First-principles data

Calculations on layer-ordered wurtzite GaN with Sc on 50% of cation sites, all in every second (0001) cation layer (stress-free, Ga24Sc24N48 cell) with HSE06 hybrid DFT yield a lattice parameter a of 3.364 Å and a unit-cell parameter c of 5.244 Å.
With DFT (PBEsol), we obtain for GaN, layered hexagonal, buckling suppressed by constraint, cation-site dopants Ca (25%) and Ta (12.5%) (stress-free, one quasi-random Ga30Ca12Ta6N48 cell) (remark: not checked against measurements) a lattice parameter a of 3.555 Å and a unit-cell parameter c of 4.570 Å.
Calculations on the perovskite phase of LaInO₃ (stress-free, space group Pnma, pseudocubic axes a ≤ b ≤ c) with DFT (PBEsol) yield a lattice parameter a of 4.107 Å, a b of 4.116 Å, a c-axis length of 4.116 Å and a unit-cell volume per formula unit (V/Z) of 69.51 Å^3.
With DFT-LDA, we obtain for polar orthorhombic (Pca21) ZrO₂ with Er on 12.5% of the cation sites and compensating vacancies on 3.12% of the O sites (stress-free, one quasi-random Zr28Er4O62 cell) (remark: not checked against measurements; a more distorted form of the stress-free polar phase is lower) a lattice parameter a of 5.220 Å, a lattice parameter b of 5.051 Å and a unit-cell parameter c of 5.096 Å.
Calculations on Nd-doped rutile TiO₂ with 2 Nd replacing Ti and 1 O vacancy per 8 formula units (lowest arrangement found, stress-free, space group P1, the ideal rutile cell's axes a ≤ b) with r2SCAN+rVV10 (remark: not checked against measurements; the rutile cell is partly reconstructed) yield a lattice parameter a of 4.957 Å, a b of 5.022 Å, a c-axis length of 3.096 Å, a unit-cell volume per formula unit (V/Z) of 37.64 Å^3 and a maximum lattice angle deviation from 90° of 11.2 deg.
With r2SCAN+rVV10, we obtain for rs-GaN with 33.3 cation% Sc (stress-free, one quasi-random Ga32Sc16N48 cell) a lattice parameter a of 4.315 Å.
Calculations on a rutile TiO₂/SnO₂ (001) superlattice (5 and 1 cation planes in turn, stress-free, space group Cmcm, the ideal rutile cell's axes a ≤ b) with DFT-LDA (remark: not checked against measurements; the rutile cell can't hold a distortion that may lower it) yield a lattice parameter a of 4.584 Å, a b of 4.584 Å, a c-axis length of 2.966 Å and a unit-cell volume per formula unit (V/Z) of 31.16 Å^3.
Calculations on the perovskite phase of SrZrO₃ (stress-free, space group Pnma, pseudocubic axes a ≤ b ≤ c) with DFT (PBEsol) yield a lattice parameter a of 4.082 Å, a b of 4.093 Å, a c-axis length of 4.093 Å and a unit-cell volume per formula unit (V/Z) of 68.39 Å^3.
Calculations on perovskite CaTiO3 with 2 La for Ca and 1 Ca vacancy in 8 formula units (lowest arrangement found, stress-free, space group Pmm2, pseudocubic axes a ≤ b ≤ c) with DFT-LDA (remark: not checked against measurements) yield a lattice parameter a of 3.778 Å, a b of 3.790 Å, a c-axis length of 3.825 Å and a unit-cell volume per formula unit (V/Z) of 54.78 Å^3.
With r2SCAN meta-GGA, we obtain for rs-Ga₀.₇₅Sc₀.₂₅N with 4.17 cation% B (stress-free, one quasi-random Ga34Sc12B2N48 cell) (remark: not checked against measurements) a lattice parameter a of 4.314 Å.
Calculations on HfO₂ (Pca2₁) doped with Sn at 25% of the cation sublattice (stress-free, one quasi-random Hf24Sn8O64 cell) with DFT-LDA (remark: not checked against measurements) yield a lattice parameter a of 5.202 Å, a lattice parameter b of 4.975 Å and a unit-cell parameter c of 5.014 Å.
With DFT (PBEsol), we obtain for polar orthorhombic (Pca21) Hf0.5Zr0.5O2 with Ti on 6.25% of the cation sites ((001) film at -3% biaxial strain, one quasi-random Hf15Zr15Ti2O64 cell) (remark: not checked against measurements) a lattice parameter a of 5.077 Å, a lattice parameter b of 4.864 Å and a unit-cell parameter c of 5.147 Å.
Calculations on polar orthorhombic ZrO₂ whose cation sites are 6.25% Gd and 3.12% Si, with 1.56% of the O sites vacant to compensate (stress-free, one quasi-random Zr29Gd2SiO63 cell) with DFT-LDA (remark: not checked against measurements) yield a lattice parameter a of 5.210 Å, a lattice parameter b of 5.037 Å and a unit-cell parameter c of 5.058 Å.
Calculations on Hf-doped anatase TiO₂ (1 Hf replacing Ti per 8 f.u.) (stress-free, space group P-42m, the ideal anatase cell's axes a ≤ b) with r2SCAN+rVV10 (remark: not checked against measurements) yield a lattice parameter a of 3.800 Å, a b of 3.800 Å, a c-axis length of 9.676 Å and a unit-cell volume per formula unit (V/Z) of 34.92 Å^3.
Calculations on Ba-site-substituted BaTiO₃ in the perovskite structure (7 Ca per 8 f.u.) (one quasi-random cell, stress-free, space group Pm, pseudocubic axes a ≤ b ≤ c) with DFT (PBEsol) (remark: not checked against measurements) yield a lattice parameter a of 3.816 Å, a b of 3.855 Å, a c-axis length of 3.871 Å, a unit-cell volume per formula unit (V/Z) of 56.94 Å^3, a ⟨B–X–B⟩ angle (B = octahedral cation, X = bridging anion) of 156.5 deg and a maximum lattice angle deviation from 90° of 0.2 deg.
Calculations on anatase TiO2 with 1 Y for Ti and 1 Sb for Ti in 8 formula units (lowest arrangement found, stress-free, space group Cm, the ideal anatase cell's axes a ≤ b) with DFT-LDA (remark: not checked against measurements) yield a lattice parameter a of 3.759 Å, a b of 3.801 Å, a c-axis length of 10.045 Å, a unit-cell volume per formula unit (V/Z) of 35.88 Å^3 and a maximum lattice angle deviation from 90° of 0.7 deg.
Calculations on perovskite BaTiO3 ((001) film at 0% biaxial strain, space group R3m, pseudocubic axes a ≤ b) with r2SCAN+rVV10 (remark: not checked against measurements) yield a lattice parameter a of 4.006 Å, a b of 4.006 Å, a c-axis length of 4.006 Å, a unit-cell volume per formula unit (V/Z) of 64.28 Å^3, a ⟨B–X–B⟩ angle (B = octahedral cation, X = bridging anion) of 172.2 deg and a maximum lattice angle deviation from 90° of 0.2 deg.
Calculations on tetragonal W₅Si₃ with r2SCAN meta-GGA yield a lattice parameter a of 9.6183 Å and a c-axis length of 4.9405 Å. In the lab, W5Si3 (I4/mcm) shows a = 9.61, c = 4.96 Å (Si3W5 type).
Calculations on Y₃Cu₄Sn₄ (Immm) (axes a < b < c) with r2SCAN meta-GGA yield a lattice parameter a of 4.452 Å, a b of 6.929 Å and a c-axis length of 14.667 Å.
Calculations on hexagonal wurtzite GaN with a cation-site Zn fraction of 4.17% and an anion-site O fraction of 4.17% (stress-free, one quasi-random Ga46Zn2N46O2 cell) with HSE06 hybrid DFT (remark: not checked against measurements) yield a lattice parameter a of 3.189 Å and a unit-cell parameter c of 5.181 Å.
Calculations on wz-AlN with a cation-site In concentration of 4.17% (stress-free, one quasi-random Al46In2N48 cell) with HSE06 hybrid DFT (remark: not checked against measurements) yield a lattice parameter a of 3.121 Å and a unit-cell parameter c of 5.001 Å.
Calculations on wz-GaN with a cation-site Yb concentration of 16.7% (stress-free, one quasi-random Ga40Yb8N48 cell) with DFT (PBEsol) (remark: not checked against measurements) yield a lattice parameter a of 3.275 Å and a unit-cell parameter c of 5.240 Å.
With r2SCAN+rVV10, we obtain for Mg/Hf co-doped zinc-blende GaN (8.33% Mg and 8.33% Hf, as fractions of cation sites) (stress-free, one quasi-random Ga40Mg4Hf4N48 cell) (remark: not checked against measurements) a lattice parameter a of 4.543 Å.
With DFT-LDA, we obtain for layered hexagonal (held flat) AlN with Cr on 4.17% of the cation sites (stress-free, one quasi-random Al46Cr2N48 cell) (remark: not checked against measurements) a lattice parameter a of 3.284 Å and a unit-cell parameter c of 4.094 Å.